crystal & space group & system & functional & remark & result \\
\hline
Na3BeAlSi2O8 & P21212 & (011) surface plane, top layer 2 O, then Be, from the bulk band edges & HSE & - & electron affinity χ 1.54 eV \\
Mg2Pd4Ga3 & C2/m & (010) surface plane, top layer Mg2Pd4Ga3, then Mg2Pd4Ga3 & r²SCAN & - & vacuum work function 4.40 eV \\
h-BN & P63/mmc & substitutional aluminum on the boron site complexed with substitutional beryllium on the boron site & HSE & some electrons of Al_B(-2) may be the host's own & binding energy for n-type limit, E_F = E_c (energy cost of separating the pair) -0.70 eV \\
Zn2Ge2AsP3 & C2 & (001) surface plane, top layer Zn, then P and, on the other side, top layer As, then Zn & r²SCAN & - & average surface energy 1.02 J m-2; mean direction-averaged surface stress (tensile positive) 1.6 N/m \\
Ba3P6O6N8 & P-3 & interstitial O, in equilibrium with the phases into which the crystal would decompose & r²SCAN with HSE06 band edges & - & E_form (E_F at midgap) 1.97 eV \\
orthorhombic SiSe2 & Ibam & substitutional phosphorus on the silicon site, Δμ at the growth limit of lowest defect ΔH_f & r²SCAN+rVV10 with HSE06 band edges & - & defect formation energy at the valence band maximum (q = +1) -0.38 eV; defect formation energy at the valence band maximum (q = 0) 0.90 eV; defect formation energy at the valence band maximum (q = -1) 2.50 eV \\
SrFe3(P2O7)2 & P21/c & (100) surface plane, top layer O (out of PO), then a half layer of Sr, P (out of PO) and O & r²SCAN+U & - & magnetic moment within the atomic spheres of the uppermost Fe atoms 3.37 μB \\
Ag4(SO4)Te & P213 & neutral Te vacancy, Te-rich & r²SCAN & - & E_f 2.05 eV \\
AgZn2AlTe4 & I-42m & Te vacancy & r²SCAN+rVV10 with HSE06 band edges & - & unpaired electron count at charge +2 0.00; unpaired electron count at charge 0 0.00; unpaired electron count at charge -1 1; unpaired electron count at charge -2 0.00 \\
SrRh2As2 & I4/mmm & (103) surface plane, top layer Rh, then As & r²SCAN & - & surface energy 0.69 J m-2 \\
wurtzite ZnO & - & substitutional copper on the zinc site complexed with a lithium interstitial & HSE & - & (1+/0) level relative to the valence band maximum 1.63 eV; donor ionization energy (1+/0) 0.90 eV \\
Sc2Te3 & Fddd & substitutional zinc on the scandium site, 16g site at (0.12, 0.12, 0.04), under growth conditions most favorable to the defect & r²SCAN+rVV10 with HSE06 band edges & - & E_form (E_F at midgap) 0.76 eV \\